Calculated properties

* ZnGa2O4 (Imma), holes: r2SCAN + SOC 600 K Seebeck coefficient when doped to 1e+18 carriers per cubic centimeter 786 μV/K, 600 K Seebeck coefficient when doped to 1e+19 carriers per cubic centimeter 587 μV/K, 600 K Seebeck coefficient when doped to 1e+20 carriers per cubic centimeter 389 μV/K, 600 K Seebeck coefficient when doped to 1e+21 carriers per cubic centimeter 190 μV/K
* hexagonal niobium diboride: DFT (r2SCAN) high-frequency edge of the phonon DOS 813 cm^-1, DOS-weighted average phonon frequency ωav 473 cm^-1, Debye temperature from the mean phonon frequency 907 K, largest phonon band gap 183 cm^-1, zero-point energy (ZPE) 87.9 meV atom⁻¹, heat capacity per unit mass at constant volume and 298 K 0.425 J g⁻¹ K⁻¹ [experimental value: Debye temperature = 701 K]
* CrN2 (chromium dinitride) (P-6m2, no. 187), at 600 K: DFT (r2SCAN) ω at 50% κph accumulation (100 nm grains) 285 cm^-1, ω at 90% κph accumulation (100 nm grains) 532 cm^-1
* LaAgTiO4 (P4/nmm), holes: r2SCAN + SOC 600 K Seebeck coefficient when doped to 1e+18 carriers per cubic centimeter 738 μV/K, 600 K Seebeck coefficient when doped to 1e+19 carriers per cubic centimeter 540 μV/K, 600 K Seebeck coefficient when doped to 1e+20 carriers per cubic centimeter 342 μV/K, 600 K Seebeck coefficient when doped to 1e+21 carriers per cubic centimeter 154 μV/K